DFT results

Formula & Space group & Functional & Result \\
\hline
PtPdGeSi & P4mm & DFT-PBEsol & Fermi-surface average of vF 8.015 10⁵ m/s \\
SrFeCO₂ & P4/mmm & DFT-PBEsol & magnetic moment 0.35 Bohr magnetons per atom \\